Formula & Symmetry & Theory & Result \\
\hline
Ba2MoO5 & Pna2_1 & DFT-r2SCAN & elastic stiffness constant C44 43.5 GPa; elastic stiffness constant C55 31.4 GPa; elastic stiffness constant C66 45.7 GPa \\
Mg5Pd2In5 & C2/m & DFT-r2SCAN & unscreened Drude plasma energy 5.97 eV; lowest principal unscreened plasma frequency 4.66 eV; energy of the lowest plasmon mode 11.79 eV; LSPR quality factor −ε′/ε″ (λ = 633 nm) 1.1; solar absorptance α_s (opaque) 22 %; luminous transmittance T_lum for a 10 nm thin film 21 % \\
CaLa2NbO6 & R-3 & DFT-r2SCAN & electron DOS mass m_de 6.4 m0; effective density of states at the conduction band edge at 300 K 4e+20 per cm³; spacing of the two lowest conduction bands in the spin channel of the CBM 0.00 eV; separation between the spin-up and spin-down conduction band minima 0.00 eV; effective mass of a hole (m*_h) 3.9 m0; valence-band density-of-states effective mass 3.0 m0 \\
CsCaYI6 & P-31c & r²SCAN+rVV10 & computed smallest direct band-gap energy E_g,dir 3.98 eV; computed E_gap with SO coupling 3.66 eV \\
Ta3C2 & R-3m & DFT-r2SCAN & Ta 5d orbital occupancy per atom 3.8; barycentre of the filled part of the Ta 5d band referenced to the Fermi energy -3.91 eV; C 2p orbital occupancy per atom 3.3; barycentre of the filled part of the C 2p band referenced to the Fermi energy -5.19 eV \\
Y2FeGa3 & P6_3/mmc & DFT-r2SCAN & V_zz(Y) 5.08 ×10²¹ V/m²; η_Q(Y) 0.07; V_zz(Fe) -2.86 ×10²¹ V/m²; η_Q(Fe) 0.02; V_zz(Ga) -7.96 ×10²¹ V/m²; η_Q(Ga) 0.54 \\
LaCuMg2S4 & Cmcm & r²SCAN shifted to the HSE06 gap & n_∞ 2.50; high-frequency dielectric constant ε_∞ 6.26; refractive index at a wavelength of 589 nm 2.67; birefringence in the long-wavelength limit 0.121; Δn at 589 nm 0.167; direct absorption onset at α = 1 μm⁻¹ 2.63 eV \\
Li4TiTcO6 & C2 & DFT-r2SCAN & CBM effective mass 3.90 m0 \\
Ba8In2Ga & C2/m & DFT-r2SCAN & Ga 4s orbital occupancy per atom 1.7; barycentre of the filled part of the Ga 4s band referenced to the Fermi energy -5.40 eV; Ga 4p orbital occupancy per atom 3.4; barycentre of the filled part of the Ga 4p band referenced to the Fermi energy -0.83 eV \\
Ba2PbAs2O6 & R-3m & DFT-r2SCAN & ab-plane hole mass 7.8 m0; hole mass parallel to the c-axis 0.91 m0 \\
Rh2ZnSi & Fm-3m & DFT-r2SCAN & ħω_p 5.28 eV; root mean square (RMS) electron velocity on the Fermi surface 6.63 ×10⁵ m/s; ρλ 14.3 ×10⁻¹⁶ Ω m² \\
Sc3NSe & Cmcm & DFT-r2SCAN & width of the hyperbolic frequency range 0.00 eV; avg. Im ε_inter for λ from 800 to 2500 nm 17 \\
AcN2 & C2/c & DFT-r2SCAN & atomic volume 16.1 Å^3/atom \\
Li2Cr(AsO4)(CO3) & P21/m & DFT-HSE06 & max abs(m) in Cr atomic spheres 2.44 μB \\
KHgSb & P6_3/mmc & r²SCAN+rVV10 & spectral reflectance R(λ) at 450 nm 45 %; spectral reflectance R(λ) at 550 nm 44 %; spectral reflectance R(λ) at 633 nm 34 %; spectral reflectance R(λ) at 650 nm 33 % \\
Sr8In2Ge & C2/m & DFT-r2SCAN & elastic stiffness constant C44 19.3 GPa; elastic stiffness constant C55 9.6 GPa; elastic stiffness constant C66 18.7 GPa; elastic stiffness constant C15 -6.1 GPa; elastic stiffness constant C25 1.2 GPa; elastic stiffness constant C35 -1.3 GPa \\